Calculations on CoFeB$_2$ (space group P2$_1$/m) with DFT (PBEsol) yield a formation energy from the elements of -0.4 eV/atom.
With DFT (r2SCAN), we obtain for MoTa (space group Cmmm) a formation energy from the elements of -0.1 eV/atom.
With DFT (PBE), we obtain for ZrHfCN (space group P3m1) a formation energy from the elements of -0.8 eV/atom.
With DFT (r2SCAN), we obtain for FeRuBi$_2$O$_6$ (space group R3) (remark: doubtful: it includes the strain energy of another functional's geometry) a formation energy from the elements of -1.3 eV/atom.
Calculations on GaBiN$_2$ (space group R$\bar{3}$m) with DFT (PBE) (remark: doubtful: it includes the strain energy of another functional's geometry) yield a formation energy from the elements of 0.6 eV/atom.
Calculations on InGaS3 (space group R3c) with DFT (r2SCAN) yield a formation energy from the elements of -0.7 eV/atom.
With rSCAN, we obtain for PbC5 (space group P3m1) (remark: doubtful: it includes the strain energy of another functional's geometry) a formation energy from the elements of 1.4 eV/atom.
Calculations on VBiCa$_2$O$_6$ (space group I4/m) with DFT-LDA (remark: doubtful: it includes the strain energy of another functional's geometry) yield a formation energy from the elements of -2.4 eV/atom.
Calculations on Mg3Hg3Zn2S8 (space group C2/m) with DFT (r2SCAN) yield a formation energy from the elements of -0.8 eV/atom.
With DFT (r2SCAN), we obtain for NbTiSr$_2$O$_6$ (space group P4/mmm) a formation energy from the elements of -3.3 eV/atom.
With PET-MAD-S 1.6 (machine-learned potential), we obtain for ordered Sc$_{0.25}$In$_{0.5}$Al$_{0.25}$N (space group P3m1) a formation energy from the elements of -0.9 eV/atom.
Calculations on NiCoPBr (space group P3m1) with PET-OMat-S (machine-learned potential) yield a formation energy from the elements of 0.0 eV/atom.